DFT results

Q: What does PBE0-D3(BJ)//ωB97M-V give for the gas-phase reaction Si2H6 → SiH2 + SiH4 (remark: the same calculation in ωB97M-V missed its lab check; the saddle lies below the separated products)?
A: The activation enthalpy at 298 K (one step) is 172.1 kJ/mol.

Q: What does CCSD(T)//PBE0-D3(BJ) give for the gas-phase reaction AlBr3 + HF → AlFBr2 + HBr (remark: not checked against measurements; the saddle lies below the separated products; the reactants first form a complex; the barrier from the reactants' complex may be much higher)?
A: The activation enthalpy at 298 K (one step, from separated reactants) is -31.5 kJ/mol.

Q: What does ωB97M-V//ωB97X-D3(BJ) (ωB97X-V for some structures) give for the gas-phase oxidative addition MoCp(CO)(NO) + H2O → MoHCp(OH)(CO)(NO) (remark: this method missed its lab check on activation energies)?
A: The activation enthalpy at 298 K (from separated reactants, singlet path) is 8.8 kJ/mol.

Task: estimate the PW6B95-D3(BJ)//ωB97X-D3(BJ) result for the gas-phase reaction CH3C(O)OH + cyclo[OSiH2OSiH2OSiH2OSiH2] → CH3C(O)OSiH2OSiH2OSiH2OSiH2OH (second reactant: a molecular model of a siloxane ring of four Si; surface modeled: silica) (remark: not checked against measurements).
Answer: activation enthalpy at 298 K (from separated reactants, singlet path) 44.2 kJ/mol